Computed values

- P-3m1 HfS2(0001) on R-3 CaSnO3(0001): r2SCAN+rVV10 work of separation 0.35 J m⁻², minimum atom–atom distance between film and substrate 2.86 Å, interface dipole Δ 0.94 eV
- AgLaOS(102) [P4/nmm]/Mg2Sn(111) [Fm-3m] stack: r2SCAN+rVV10 work of separation 1.11 J m⁻², minimum atom–atom distance between film and substrate 1.97 Å, interface dipole Δ -0.46 eV
- P42/nmc ZrO2(101) on I41/amd TaBO4(100): r2SCAN+rVV10 work of separation 1.74 J m⁻², minimum atom–atom distance between film and substrate 1.89 Å, interface dipole Δ -1.17 eV
- TiSi2(010) [Cmcm]/Pd4S(001) [P-42_1c] stack: r2SCAN+rVV10 work of separation 4.85 J m⁻², minimum atom–atom distance between film and substrate 2.35 Å, contact potential difference (CPD) 0.50 eV
- CuZn(110) on TiSi-ended Ti5Si3(0001) (Mn5Si3 structure): r2SCAN+rVV10 work of separation 2.83 J m⁻², W_ad (capped at 2γ_metal) 2.83 J m⁻², wetting angle 41 degrees, interfacial distance 1.83 Å
- Ra(110) [Im-3m]/GaP(110) [F-43m] stack: r2SCAN+rVV10 (remark: this method failed a lab check: work of separation) work of separation 1.26 J m⁻²
- rutile-type SnO2(110)/V(110) interface: r2SCAN+rVV10 (remark: the interface didn't stay intact; this method failed its lab check) work of separation 4.97 J m⁻², W_ad (capped at 2γ_metal) 4.97 J m⁻², wetting angle 46 degrees
- Cu6Sn5(100) [C2/c]/Ca2Si(001) [Pnma] stack: r2SCAN+rVV10 (remark: this method failed a lab check: work of separation) work of separation 1.76 J m⁻²
- SnO(001) [P4/nmm]/Lu2O3(100) [Ia-3] stack: r2SCAN+rVV10 work of separation 0.76 J m⁻², minimum atom–atom distance between film and substrate 2.09 Å, interface dipole Δ 0.79 eV
- CeO2(110) [Fm-3m]/ZnSe(110) [F-43m] stack: r2SCAN+rVV10 work of separation 1.18 J m⁻², minimum atom–atom distance between film and substrate 1.95 Å, interface dipole Δ -2.14 eV
- Sb(0001) [R-3m]/Nb4AlC3(0001) [P6_3/mmc] stack: r2SCAN+rVV10 work of separation 1.98 J m⁻², minimum atom–atom distance between film and substrate 2.74 Å, contact potential difference (CPD) -0.45 eV
- Pnma La2TiO5(001) on F-43m CdTe(110): r2SCAN+rVV10 work of separation 0.59 J m⁻², minimum atom–atom distance between film and substrate 2.19 Å, interface dipole Δ -1.27 eV